Simulation summary

Li4Sr4Bi3Sb in I4mm was studied in r2SCAN+rVV10 (remark: doubtful: it includes the strain energy of another functional's geometry), where its mixing energy relative to LiSrBi and LiSrSb in the P4/nmm structure equals 1.291 meV atom⁻¹.